Calculated properties

NbTa3P4 (#5) by DFT (PBEsol) => energy of mixing from NbP and TaP in the I41md structure -1.323 meV/atom
rock-salt ZrN (Fm-3m), (110) surface, 9.8 Å film by DFT (PBE) => density of states within about 0.2 eV of the Fermi level 0.374 states/eV per atom
HgCdCs2Br6 (#164) by DFT (PBEsol) => calculated band gap 1.93 eV
TaC (110) (#216), 10.2 Å film by r2SCAN+rVV10 => work function 4.06 eV; vs experimental value: TaC (Fm-3m): work function = 3.93 eV (298 K)
PtNa2C2 (#164), neutral Na_{i} center, 30-atom cell, from the pure elements by MACE-MPA-0 (machine-learned potential) => formation energy 0.13 eV
KCs5Cl6 (#12) by DFT (LDA) => mean electron effective mass 0.48 m_e
Sn3S5Se (#8) by PBE+D3(BJ) => calculated smallest direct gap 1.093 eV
In5NP2As2 (11-20) (#160), 6.2 Å film by RPBE => electron affinity 4.03 eV
AlGaSb2 (#160), Zn_{Al} center, 1 in 7 by PET-OMat-S (machine-learned potential) => substitution energy 0.30 eV
CdCl2, 2D form by PBEsol+D3 => ionization energy 8.02 eV
AlOCl (#59), 2D form, 1 layer by PBE+D3(BJ) => ionization energy 7.86 eV
NbB2, slab model of the (11-20) surface, about 9 Å thick, with Hf for the outermost Nb by optB86b-vdW => density of states within about 0.2 eV of the Fermi level 0.141 states/eV per atom
AlCu2Ag2 (#160), Si_{Al} center, 25% Si by revPBE => density of states within about 0.4 eV of the Fermi level 0.286 states/eV per atom
TiSi (Cmmm), (010) surface, 4.1 Å film by DFT (r2SCAN) => density of states within about 0.2 eV of the Fermi level 0.405 states/eV per atom
MoW4Ta3 (#25), Nb_{Ta} center (12-fold site), 8.33% Nb by DFT (PBEsol) => lattice constant a 5.111 Å, lattice constant b 5.128 Å, lattice constant c 5.073 Å, mean distance from the doped site to its 12 nearest neighbours 2.858 Å, change in volume per atom -0.017 %
LuNbO4 (P2/c), neutral Lu vacancy, 24-atom cell, from the pure elements by DFT (r2SCAN) => formation energy 15.18 eV
BaZrO3 (I4/mcm) by hybrid DFT (HSE06) => calculated widest gap near the Fermi level 4.605 eV, calculated gap between filled and empty levels 4.605 eV; vs experimental value: BaZrO3 (cubic perovskite, Pm-3m): band gap = 5.3 eV
Nb2MgPb2SrO9 (#164) by r2SCAN+rVV10 (remark: doubtful) => hole mass (harmonic mean over directions) 1.623 m_e
SnTiSr2O6 (#87), neutral Ti_{Sr} center, 30-atom cell by DFT (PBE) => calculated widest gap near the Fermi level 1.250 eV, calculated gap between filled and empty levels 1.250 eV
Na3AsS4 (#114) by PET-OMat-S+D3(BJ) (machine-learned potential) => volume 20.9 Å³/atom
SnNiCuAg (100) (#31), 8.7 Å film by DFT (PBEsol) => density of states within about 0.2 eV of the Fermi level 0.473 states/eV per atom
AlGaP2 (#115), neutral Ga_{P} center, 32-atom cell by PBEsol+D3(BJ) (remark: doubtful: the moment doesn't fit the electron count, so bands are partly filled on this k-mesh) => net spin moment of the cell 0.889 μB, largest spin moment on one atom 0.119 μB
MnNb (10-10) (#166), 4.3 Å film by DFT (PBE) (remark: doubtful) => surface energy 2.14 J/m2
Ga2RbCsS4 (#5) by PBE+D4 => mean electron effective mass 0.32 m_e